* OH-terminated α-cristobalite SiO2(101) bearing 4.9 single Si–OH groups per square nanometer, C atom (in C6H18ClGaSbSi2; bonded to 3 H and Si; one of 6 alike) of the adsorbed product of the step O-GaCl2* + Sb(SiMe3)3 → O-GaCl(Sb(SiMe3)2)* + SiMe3Cl (earlier: GaCl3 monomer binds at O-H and loses Cl as HCl), coverage 0.61 per nm²: HSE06 ΔSCF on r2SCAN+rVV10 geometries (remark: not checked against measurements; the product may have lower forms; less sure, as electrons probably drifted into a level that the hole pulls down) core-level C 1s binding-energy shift (relative to C bonded to 3 H and Si in gaseous Sb(SiMe3)3) 0.08 eV